bare Si(111), with adatoms and rest atoms (2×2), recoil ejection of Si from the surface, kick along the outward normal to the Si atom, which has 3 Si-Si bonds to the surface and lies 0.70 Å below the highest atom, 1.54 nm² cell at 0 K by DFT (r2SCAN) => mean length of its Si-Si bonds to the surface (before the kick) 2.35 Å